First-principles data

- gaseous ReCl2, name: rhenium dichloride: r2SCAN-D4//ωB97X-D3(BJ) (remark: not checked against measurements) vertical ionization energy 9.18 eV, adiabatic IP 8.68 eV, vertical first electron affinity 1.93 eV, EA (adiabatic) 1.93 eV, vertical detachment energy of the anion 1.98 eV
- gaseous TiCl(OEt), name: chloro(ethoxo)titanium: CCSD(T)//ωB97X-D3(BJ) (remark: not checked against measurements) vertical ionization energy 7.35 eV, adiabatic IP 7.08 eV, vertical first electron affinity 0.90 eV, EA (adiabatic) 0.93 eV, vertical detachment energy of the anion 0.97 eV
- gaseous SbH2(SiH3), name: dihydrido(silyl)antimony: B2GP-PLYP-D3(BJ)//ωB97X-D3(BJ) (remark: not checked against measurements) vertical ionization energy 9.20 eV, adiabatic IP 8.49 eV
- gaseous ReH2, name: rhenium dihydride: ωB97M-V//ωB97X-D3(BJ) (remark: not checked against measurements; a ground state's spin is unsure) vertical ionization energy 8.97 eV, adiabatic IP 7.57 eV, vertical first electron affinity 1.44 eV, EA (adiabatic) 1.55 eV
- gaseous Mo(allyl)3, name: tris(allyl)molybdenum: ωB97M-V//ωB97X-D3(BJ) (remark: not checked against measurements) vertical ionization energy 6.89 eV, vertical first electron affinity 0.98 eV, EA (adiabatic) 1.27 eV, vertical detachment energy of the anion 1.74 eV
- gaseous Sn(NEtMe)4, name: tetrakis(ethylmethylamido)tin: B2GP-PLYP-D3(BJ)//ωB97X-D3(BJ) (remark: not checked against measurements) vertical ionization energy 7.45 eV, adiabatic IP 6.84 eV, EA (adiabatic) 0.29 eV, vertical detachment energy of the anion 1.62 eV
- gaseous PEt3, name: triethylphosphine: r2SCAN-D4//ωB97X-D3(BJ) (remark: this method's mean absolute error is over its lab check's limit) vertical ionization energy 8.02 eV
- gaseous Si(nBu)F2, name: butyldifluorosilicon: PBE0-D3(BJ)//ωB97X-D3(BJ) (remark: not checked against measurements) vertical ionization energy 8.50 eV, adiabatic IP 6.97 eV, vertical first electron affinity 0.81 eV, vertical detachment energy of the anion 2.08 eV